Computed values

- TaSnPt2Se8 (Pm), neutral Ta interstitial, 24-atom cell, from the pure elements: TM (remark: doubtful: it includes the strain energy of another functional's geometry) formation enthalpy 0.60 eV
- Nb₈FeCo₇Si₈ (Fmm2, orthorhombic), pair in the close arrangement: HSE06 theoretical widest band gap in the vicinity of the Fermi level 1.244 eV, theoretical occupied-unoccupied gap 0.000 eV
- YPd4Zn8 (C2/m), neutral Zn vacancy (site 2 of 4), 26-atom cell, from the pure elements: SG4 (remark: doubtful: it includes the strain energy of another functional's geometry) formation enthalpy 1.25 eV
- Cs₂SCl₄Br₂ (I4/mmm, tetragonal): HSE06 volume per atom 33.4 Å^3/atom